[ωB97X-D3(BJ)] gaseous AuMe(PF3)⁺, doublet, cation of: methyl(trifluorophosphine)gold: Au partial atomic charge (Hirshfeld) = 0.42 e, charge on the methyl ligand from Hirshfeld population analysis = 0.23 e, net Hirshfeld charge of the PF3 fragment = 0.35 e, unpaired spin population on gold from Hirshfeld analysis = 0.31, integrated Hirshfeld spin density on the methyl group = 0.65, Hirshfeld spin population on the trifluorophosphine ligand = 0.04